At the r²SCAN level, Eu5Pd2 (space group C2/c) shows a Eu–Pd nearest-neighbor distance of 3.00 Å.
At the r²SCAN level, TmRe2 (space group P63/mmc) shows a DOS(E_F) (with SOC) of 0.68 per eV per atom.